formula; system; theory; remark; result
amorphous In-Ga-Zn-O (In:Ga:Zn = 1:2:1); O atom (of those within 4 Å) whose 1s level changes most at an O vacancy (charge 0); r²SCAN with a full core hole; "such values missed their lab check; a learned potential made the glass; some sites include a lasting rearrangement of the glass"; "mean of 32 site-resolved O K-edge NEXAFS onsets (threshold of 0.25 Mb, spectra broadened by 1 eV and calibrated to the experimental peak of ZnO) 531.97 eV; O K-edge onset (σ = 0.25 Mb, 1 eV broadening, calibrated to expt. ZnO peak, min. of 32 sites) 530.54 eV; highest O K-edge XAS onset energy among 32 sites (at a cross section of 0.25 Mb, broadened by 1 eV, aligned to the experimental ZnO peak) 533.04 eV; O K-edge NEXAFS onset scatter (1σ, N = 32 sites) 0.54 eV; mean E_onset at the O K edge (7 sites bonded to 2 Ga + 1 Zn, threshold 0.25 Mb, broadening 1 eV, calibrated to expt. ZnO peak) 532.36 eV; mean E_onset at the O K edge (3 sites bonded to 2 In + 1 Ga, threshold 0.25 Mb, broadening 1 eV, calibrated to expt. ZnO peak) 531.29 eV"
Ga2O3 in the amorphous phase; "O atom (of a hydroxyl; neighbours Ga at 1.88 Å (which has 4 O), Ga at 1.94 Å (5 O); H at 0.976 Å; 0.98 Å from the defect) at interstitial H (charge +1; as a hydroxyl; nearest metals Ga at 2.5 Å, Ga at 2.5 Å, Ga at 2.8 Å, Ga at 2.9 Å and Ga at 3.2 Å), spectral broadening 1 eV, measured ZnO peak used as the energy calibration standard"; r²SCAN with a full core hole; "such values missed their lab check; a learned potential made the glass; includes a lasting rearrangement of the glass"; "E_onset (O K-edge, σ = 0.25 Mb) 534.32 eV; O K-edge XAS centroid (528–548 eV) 539.62 eV; O K-edge XANES peak energy (peak 1 of 2) 536.4 eV; position of the 2nd of 2 oxygen K-edge absorption peaks 538.4 eV"